First-principles data

Crystal, Space group, Theory, ΔH_f [eV/atom]
LiInS2, No. 33, SevenNet-l3i5 (machine-learned potential), -1.0